Simulation summary

At the r2SCAN+rVV10 level, Rb4AsCl3 in P21 shows a bulk modulus B<sub>0</sub> of 17 GPa.
According to r2SCAN+U, Co<sub>2</sub>ScAl<sub>3</sub>O<sub>8</sub> in R-3m, #166 has a bulk modulus B<sub>0</sub> of 192 GPa.
At the r2SCAN level, MgPdTeO6 in P321 shows a bulk modulus B<sub>0</sub> of 175 GPa.
At the r2SCAN level, LaRh<sub>2</sub>Al<sub>3</sub> in P6/mmm, #191 shows a bulk modulus B<sub>0</sub> of 125 GPa.
According to r2SCAN+rVV10, Li<sub>2</sub>GeI<sub>4</sub> in R-3m, #166 has a bulk modulus B<sub>0</sub> of 14 GPa.
According to r2SCAN, WPt2 in P63/mmc has a bulk modulus B<sub>0</sub> of 271 GPa.
According to r2SCAN+rVV10, ThAsI in Pnma, #62 has a bulk modulus B<sub>0</sub> of 54 GPa.
At the r2SCAN level, La3AsS3 in P213 shows a bulk modulus B<sub>0</sub> of 73 GPa.
According to r2SCAN, GeSiO4 in Cmmm has a bulk modulus B<sub>0</sub> of 283 GPa.
According to r2SCAN, CuPt<sub>2</sub>O<sub>3</sub> in C2/m, #12 has a bulk modulus B<sub>0</sub> of 195 GPa.
At the r2SCAN level, Tm6ZnSb2 in P-62m shows a bulk modulus B<sub>0</sub> of 67 GPa.
At the r2SCAN level, Sc<sub>8</sub>Ag<sub>4</sub>Ga<sub>3</sub>Sn in Pm-3m, #221 shows a bulk modulus B<sub>0</sub> of 88 GPa.